Calculated properties

Task: estimate the PBEsol result for AlYO3 (space group R32) (uniaxial [0001] strain of -3%, laterally clamped).
Answer: CBM effective mass 0.50 m₀

Task: estimate the PBE result for La2TiO5 (space group Pnma) (-3% uniaxial strain along [100], other dimensions held).
Answer: CBM effective mass 2.40 m₀

Q: What does PBEsol give for GaAlN2 (space group Pmc21) (-3% uniaxial strain along [010])?
A: The CBM effective mass is 0.25 m₀.

Task: estimate the PBE result for MnCuO2 (space group P-1) (uniaxial strain ε = -1.5% along [001]).
Answer: CBM effective mass 0.94 m₀

Task: estimate the PBEsol result for A-La2O3 ((0001) biaxial strain, ε = +0.8%).
Answer: CBM effective mass 1.24 m₀

Q: What does PBE give for AlInCu2O4 (space group C2/m)?
A: The CBM effective mass is 0.54 m₀.

Task: estimate the r2SCAN result for proustite Ag3AsS3 ((0001) biaxial strain, ε = -3.6%) (remark: doubtful).
Answer: CBM effective mass 0.41 m₀

Task: estimate the PBE+D3 result for Zn3Cd2Mg3O8 (space group P3m1) (uniaxial strain ε = +3% along [1-100]).
Answer: CBM effective mass 0.19 m₀

Q: What does r2SCAN give for HfTiO4 (space group Pc) (on the lattice of HfZrO4) (remark: doubtful)?
A: The CBM effective mass is 2.81 m₀.

Task: estimate the PBEsol result for Sn2GeSiO8 (space group Pm) ((001) biaxial strain, ε = -1.5%).
Answer: CBM effective mass 0.25 m₀

Task: estimate the PBEsol result for InSc2BN4 (space group P2/m) (remark: doubtful: the gap is so narrow that the bands may be inverted).
Answer: CBM effective mass 0.28 m₀

Q: What does PBEsol give for 2H delafossite AlCuO2?
A: The CBM effective mass is 0.69 m₀.

Task: estimate the PBE+D3 result for a sheet of Bi3SbS3Te3 (-1% biaxial strain in its plane).
Answer: CBM effective mass 0.13 m₀

Task: estimate the LDA result for CrLiS2 (space group C2/m) (remark: doubtful).
Answer: CBM effective mass 0.62 m₀

Task: estimate the PBE result for HfGe2SiO8 (space group Cmmm) (uniaxial strain ε = +1.2% along [010]).
Answer: CBM effective mass 0.33 m₀

Task: estimate the WC result for a sheet of As2Te3 (+2.4% biaxial strain in its plane).
Answer: CBM effective mass 0.10 m₀

Q: What does RPBE give for CdZn3Te4 (space group Cm)?
A: The CBM effective mass is 0.07 m₀.

Q: What does PBEsol give for Ge3Si2 (space group R-3m) ((0001) biaxial strain, ε = +1.2%)?
A: The CBM effective mass is 0.28 m₀.

Q: What does rVV10 give for SrSnBr4 (space group P4/nmm) (at 4 GPa)?
A: The CBM effective mass is 0.45 m₀.

Q: What does PBEsol give for ScCsCl4 (space group P4_2/nmc) ((001) biaxial strain, ε = -2%) (remark: doubtful)?
A: The CBM effective mass is 2.61 m₀.

Task: estimate the r2SCAN result for Bi3AgNa2S6 (space group C2/m) ((001) biaxial strain, ε = +1%).
Answer: CBM effective mass 0.26 m₀

Q: What does r2SCAN give for γ-GaSe (space group R3m) ((0001) biaxial strain, ε = -1.2%) (remark: doubtful)?
A: The CBM effective mass is 0.33 m₀.
In experiments on unstrained GaSe (hexagonal, P63/mmc), the electron mass is 0.5 m_e (in the basal plane).

Q: What does PBEsol give for Ca2OI2 (space group Cmmm)?
A: The CBM effective mass is 0.61 m₀.

Task: estimate the PBE+D3(BJ) result for Al2LuLaO6 (space group R32) ((0001) biaxial strain, ε = +3%).
Answer: CBM effective mass 0.40 m₀

Task: estimate the r2SCAN+D3(BJ)-ATM result for AlNbO4 (space group Pbcn) (remark: doubtful).
Answer: CBM effective mass 1.04 m₀

Task: estimate the mBJ result for SnGe3O8 (space group C2/m).
Answer: CBM effective mass 0.30 m₀

Task: estimate the PBE result for Hf5S9Se (space group P3m1).
Answer: CBM effective mass 0.57 m₀

Q: What does BLYP give for GeSi3O8 (space group P3m1)?
A: The CBM effective mass is 0.59 m₀.

Q: What does PBEsol give for HfAl2MgO6 (space group P-3m1)?
A: The CBM effective mass is 1.56 m₀.

Task: estimate the PBE+D3 result for AlGa5N6 (space group Cm).
Answer: CBM effective mass 0.18 m₀

Q: What does WC give for GaY2N3 (space group I4/mmm)?
A: The CBM effective mass is 0.24 m₀.

Q: What does PBE+D3(BJ) give for GeSi2N4 (space group Cc) (-1% uniaxial strain along [001])?
A: The CBM effective mass is 0.50 m₀.